Calculated properties

HSE06 hybrid DFT gives neutral interstitial Sr in Ir2 Sr1 Zn1 (R-3m) (32-atom supercell) a density of states within about 0.4 eV of the Fermi energy of 0.398 states/eV per atom.
DFT (PBEsol) predicts that La3 Sb4 Y1 (Cmmm) has a density of states within about 0.4 eV of the Fermi energy of 0.197 states/eV per atom.
HSE06 hybrid DFT predicts that Pb incorporated on the Al sublattice (site 2 of 3) in Ag1 Al4 Au3 La2 (C222) (1 out of 12) has a density of states within about 0.4 eV of the Fermi energy of 0.419 states/eV per atom.
r2SCAN+rVV10 predicts that L12-ordered CrPt3 has a density of states within about 0.4 eV of the Fermi energy of 1.080 states/eV per atom, a spin polarization P close to the Fermi level of 50.89 % and a max. atomic spin moment ms of 3.106 Bohr magnetons. As measured, CrPt3 (Pm-3m) has an ordered moment of 2.22 μB (for Cr, 300 K, ordered alloy).
r2SCAN meta-GGA predicts that Cd incorporated on the Cu sublattice in Ag1 Cu1 La1 Y1 (P4mm) (1 out of 8) has a density of states within about 0.4 eV of the Fermi energy of 0.815 states/eV per atom.
HSE06 hybrid DFT gives Ba2 Ga1 O1 Sr1 (P4/mmm) a density of states within about 0.4 eV of the Fermi energy of 0.499 states/eV per atom, a shear modulus (VRH average) of 22.37 GPa, a Hill Young's modulus EH of 55.32 GPa, a single-crystal elastic constant C11 of 57.64 GPa, a single-crystal elastic constant C12 of 11.68 GPa and a single-crystal elastic constant C13 of 28.74 GPa.
r2SCAN meta-GGA gives Au3Ag2In3 (C2/m) a density of states within about 0.4 eV of the Fermi energy of 0.294 states/eV per atom.
MS1 predicts that Ag5 Pt3 (R-3m) has a density of states within about 0.4 eV of the Fermi energy of 0.434 states/eV per atom.
r2SCAN meta-GGA gives Sn substituting for Zn in PtCu6Zn (P4/mmm) (1 in 4) a density of states within about 0.4 eV of the Fermi energy of 0.284 states/eV per atom.
HSE06 hybrid DFT gives Sn incorporated on the Ga sublattice in Ga2 Hf1 Zr2 (P4/mbm) (1 out of 12) a density of states within about 0.4 eV of the Fermi energy of 0.786 states/eV per atom.
WC gives ordered Sc2Hf1.5Zr1.5Co2 (P-1) a density of states within about 0.4 eV of the Fermi energy of 1.145 states/eV per atom.
DFT (PBEsol) predicts that a neutral vacant In site (site 2 of 5) in As2 Ga1 In5 Sb4 (Pm) (24-atom supercell) has a density of states within about 0.4 eV of the Fermi energy of 0.454 states/eV per atom.